First-principles data

Ga2Te2S3 (C2/m) by revM06 (remark: doubtful: it includes the strain energy of another functional's geometry) → alloy formation enthalpy from the C2/m parent compounds Ga2Te5 and Ga2S5 6.200 meV/atom
Ga2TeS4 (C2/m) by r²SCAN+D3(BJ) (remark: doubtful: the cell and its end members may not have kept one structure) → alloy formation enthalpy from the C2/m parent compounds Ga2Te5 and Ga2S5 -142.8 meV/atom